DFT results

compound  case  method  remark  result
AlCl* on Rh(100)  slab area 1.16 × 10⁻¹⁴ cm² per cell  optB88-vdW//rev-vdW-DF2  not checked against measurements; lies above a mixture of thinner and denser layers in rev-vdW-DF2  mean adsorption energy per adsorbate (negative if bound) (3.4 per nm²) -3.81 eV; mean adsorption energy per adsorbate (negative if bound) (5.2 per nm²) -3.84 eV; mean adsorption energy per adsorbate (negative if bound) (12.0 per nm²) -3.10 eV
adlayer of tmeda on Al-terminated NiAl(100)  1.49 nm² cell, tmeda: tetramethylethylenediamine  RPBE//rev-vdW-DF2  not checked against measurements; at best metastable in rev-vdW-DF2; a forced packing, past saturation  mean adsorption energy per adsorbate (negative if bound) (3.3 per nm²) 0.83 eV